First-principles data

rhombohedral CoNi2Al4 in R-3m, No. 166 by vdW-DF-cx -> DOS near EF (about ±0.4 eV) 0.283 states/eV per atom
Ti2Au3 in P4/nmm by DFT-r2SCAN (remark: doubtful: it includes the strain energy of another functional's geometry) -> formation enthalpy -0.48 eV per atom
tetragonal Ga2Sn2Bi in I4/mmm, No. 139, (1 0 1) facet, 7.5 Å thick film by WC (remark: doubtful) -> DOS near EF (about ±0.2 eV) 0.455 states/eV per atom
trigonal MoP (molybdenum phosphide) in P3m1, No. 156, Hf_Mo, site fraction 1/18 by rev-vdW-DF2 (remark: doubtful: it includes the strain energy of another functional's geometry) -> substitution energy -0.83 eV